Computed values

Q: What does DSH give for substitutional F on the O site (2-fold site) in MgMoO4 (space group C2/c) (1 of 24 replaced)?
A: The calculated highest occupied to lowest unoccupied eigenvalue gap is 3.965 eV, the net magnetic moment of the simulation cell (spin only) is 1 μ_B and the largest atomic spin magnetic moment is 0.542 μ_B.

Q: What does N12 give for As6GaIn6Sb (space group P1)?
A: The calculated highest occupied to lowest unoccupied eigenvalue gap is 0.000 eV.

Task: estimate the evGW0@r2SCAN result for substitutional Pb on the Ga site (site 2 of 2) in BaGa4O7 (space group Pmn21) (1 of 16 replaced).
Answer: calculated highest occupied to lowest unoccupied eigenvalue gap 2.456 eV

Task: estimate the optB88-vdW result for substitutional P on the S site (site 2 of 5) in Pt2S5Se3Sn2 (space group Pm) (1 of 10 replaced).
Answer: calculated highest occupied to lowest unoccupied eigenvalue gap 0.000 eV